{"formula": "SnBiSbTe4", "case": "sheet", "xc": "DFT (PBEsol)", "ionization energy [eV]": 5.10}
{"formula": "AlTaO4", "case": "(001) film, about 10 Å thick", "xc": "optB88-vdW", "ionization energy [eV]": 7.07}